Computed values

At the r2SCAN level, a neutral Cu interstitial in CaInAlF6 (space group P312) (27-atom cell) shows a net spin magnetization integrated over the cell of 1 μ_B and a maximum local spin moment of 0.168 μ_B.
According to LDA, an As-on-O substitution (As_O) (site 1 of 4) in ordered Cd₀.₂₅Zn₀.₇₅O (space group P2₁) (1 in every 16 substituted) has a net spin magnetization integrated over the cell of 1.012 μ_B and a maximum local spin moment of 0.401 μ_B.
According to r2SCAN, Ir substituting for Si (site 3 of 3) in open-framework Si (Si24) (space group Cmcm) (1 in 60) has a net spin magnetization integrated over the cell of 1 μ_B and a maximum local spin moment of 0.127 μ_B.
According to revPBE0, Cr substituting for Ca (11-fold site) in Ca3SiO (space group Imma) (1 in 18) has a net spin magnetization integrated over the cell of 4 μ_B and a maximum local spin moment of 3.432 μ_B.
At the HSE06 level, a P-on-S substitution (P_S) (site 5 of 8) in TiSnPt₂S₈ (space group P3m1) (1 in every 32 substituted) (remark: doubtful) shows a net spin magnetization integrated over the cell of 0.500 μ_B and a maximum local spin moment of 0.082 μ_B.
At the r2SCAN+rVV10 level, a Fe-on-Si substitution (Fe_Si) in Cu₂SiS₃ (space group Cmc2₁) (1 in every 6 substituted) (remark: doubtful: the moment doesn't fit the electron count, so bands are partly filled on this k-mesh) shows a net spin magnetization integrated over the cell of 4.148 μ_B and a maximum local spin moment of 3.422 μ_B.
At the r2SCAN level, a N-on-C substitution (N_C) (site 3 of 8) in Ti₃Si₅C₈ (space group Pm) (1 in every 16 substituted) shows a net spin magnetization integrated over the cell of 1 μ_B and a maximum local spin moment of 0.122 μ_B.
According to PBEsol, a Si-on-S substitution (Si_S) in cubic ZnS (1 in every 16 substituted) has a net spin magnetization integrated over the cell of 2 μ_B and a maximum local spin moment of 0.470 μ_B.
According to vdW-DF-C09, the neutral P vacancy (V_P) (next to 4 Al) in GaAl₄P₂As₃ (space group Imm2) (30-atom supercell) (remark: doubtful) has a net spin magnetization integrated over the cell of 0.495 μ_B and a maximum local spin moment of 0.080 μ_B.
At the r2SCAN level, a Cd-on-Zn substitution (Cd_Zn) (6-fold site) in NiZn₂O₄ (space group Imma) (1 in every 8 substituted) (remark: doubtful) shows a net spin magnetization integrated over the cell of 0.628 μ_B.
At the TASK level, a Mg-on-Nb substitution (Mg_Nb) in Ba₃SrNb₂O₉ (space group P3̄m1) (1 in every 4 substituted) shows a net spin magnetization integrated over the cell of 3.01 μ_B and a maximum local spin moment of 0.876 μ_B.
According to PBEsol+SOC, a Ni-on-Zn substitution (Ni_Zn) (site 1 of 3) in Mg₃CdZn₄O₈ (space group C2) (1 in every 8 substituted) has a net spin magnetization integrated over the cell of 2.005 μ_B, a maximum local spin moment of 1.537 μ_B and a max. abs. orbital moment on a single atom of 0.240 μ_B.
According to r2SCAN, the neutral Hg vacancy (V_Hg) (site 3 of 4) in CdHg₄Zn₃S₈ (space group P3m1) (48-atom supercell) (remark: doubtful: the moment doesn't fit the electron count, so bands are partly filled on this k-mesh) has a net spin magnetization integrated over the cell of 1.249 μ_B and a maximum local spin moment of 0.190 μ_B.
At the LDA level, Si substituting for P in KH2PO4 (space group Fdd2) (1 in 4) shows a net spin magnetization integrated over the cell of 1 μ_B and a maximum local spin moment of 0.268 μ_B.
According to HSEsol, a F-on-B substitution (F_B) in MnB₂ (space group P6/mmm) (1 in every 16 substituted) has a net spin magnetization integrated over the cell of 1.3 μ_B and a maximum local spin moment of 3.422 μ_B.
According to LDA, a neutral Br-on-Sb antisite defect (Br_Sb) in Ca₃SbBr₃ (space group Pm3̄m) (28-atom supercell) has a net spin magnetization integrated over the cell of 0.000 μ_B and a maximum local spin moment of 0.000 μ_B.
According to PBEsol, a C-on-N substitution (C_N) (next to 3 Ga and 3 Y) in Y₂Sc₂GaN₅ (space group R3m) (1 in every 15 substituted) has a net spin magnetization integrated over the cell of 0.960 μ_B and a maximum local spin moment of 0.369 μ_B.
According to r2SCAN+D3(BJ)-ATM, Cs substituting for Ba in Ba2CaF6 (space group Immm) (1 in 8) has a net spin magnetization integrated over the cell of 1 μ_B and a maximum local spin moment of 0.152 μ_B.
According to GAM, a P-on-O substitution (P_O) (3-fold site) in CsOsNO₃ (space group Pnma) (1 in every 12 substituted) has a net spin magnetization integrated over the cell of 1 μ_B and a maximum local spin moment of 0.415 μ_B.
At the optB88-vdW level, an Al-on-Ge substitution (Al_Ge) in NaGeSbO₅ (space group C2/c) (1 in every 6 substituted) shows a net spin magnetization integrated over the cell of 0.988 μ_B and a maximum local spin moment of 0.137 μ_B.
At the r2SCAN+D3(BJ)-ATM level, H substituting for O (site 3 of 4) in SrB4O7 (space group Pmn21) (1 in 28) shows a net spin magnetization integrated over the cell of 1 μ_B and a maximum local spin moment of 0.186 μ_B.
At the r2SCAN level, a neutral Si vacancy (4-fold site) in Si6C5Ge (space group C222) (48-atom cell) shows a net spin magnetization integrated over the cell of 2 μ_B and a maximum local spin moment of 0.388 μ_B.
According to SOGGA11, a Mn-on-Ag substitution (Mn_Ag) in AgGaPtO₄ (space group Imma) (1 in every 4 substituted) (remark: doubtful: the moment doesn't fit the electron count, so bands are partly filled on this k-mesh) has a net spin magnetization integrated over the cell of 4.263 μ_B and a maximum local spin moment of 4.385 μ_B.
According to PBEsol+SOC, Sn substituting for Se (site 1 of 2) in epsilon-InSe (space group P-6m2) (1 in 16) (remark: doubtful: the moment doesn't fit the electron count, so bands are partly filled on this k-mesh) has a net spin magnetization integrated over the cell of 1.653 μ_B, a maximum local spin moment of 0.316 μ_B and a max. abs. orbital moment on a single atom of 0.007 μ_B.
According to DD-PBE0, a N-on-S substitution (N_S) (site 2 of 3) in Pb₆S₅Se (space group P3̄m1) (1 in every 15 substituted) (remark: doubtful) has a net spin magnetization integrated over the cell of 0.987 μ_B and a maximum local spin moment of 0.092 μ_B.
According to r2SCAN, C substituting for O (3-fold site) in SrSnO3 (space group Imma) (1 in 18) has a net spin magnetization integrated over the cell of 2 μ_B and a maximum local spin moment of 1.247 μ_B.
At the PBEsol level, the neutral N vacancy (V_N) (next to 1 Al and 3 Ga) in Ga₅AlN₄P₂ (space group P3) (36-atom supercell) (remark: doubtful) shows a net spin magnetization integrated over the cell of 0.185 μ_B and a maximum local spin moment of 0.016 μ_B.
At the WC level, Fe substituting for V in Ta2NbVN4 (space group P-6m2) (1 in 4) (remark: doubtful: the moment doesn't fit the electron count, so bands are partly filled on this k-mesh) shows a net spin magnetization integrated over the cell of 2.871 μ_B and a maximum local spin moment of 2.845 μ_B.
At the SCAN level, a Bi-on-Se substitution (Bi_Se) (site 1 of 4) in W₂CrSe₄Te₂ (space group P3m1) (1 in every 16 substituted) (remark: doubtful: the moment doesn't fit the electron count, so bands are partly filled on this k-mesh) shows a net spin magnetization integrated over the cell of 10.71 μ_B and a maximum local spin moment of 3.138 μ_B.
According to PBEsol, a Ga-on-Si substitution (Ga_Si) in a sheet of SiS₂ (with 11.1% gallium) (remark: doubtful) has a net spin magnetization integrated over the cell of 0.500 μ_B and a maximum local spin moment of 0.035 μ_B.
At the r2SCAN level, an O-on-P substitution (O_P) in a sheet of GeP (1 in every 18 substituted) (remark: doubtful) shows a net spin magnetization integrated over the cell of 0.500 μ_B and a maximum local spin moment of 0.039 μ_B.
According to r2SCAN+rVV10, a Fe-on-Al substitution (Fe_Al) in ZnAl₂O₄ spinel (1 in every 16 substituted) has a net spin magnetization integrated over the cell of 5 μ_B and a maximum local spin moment of 4.059 μ_B.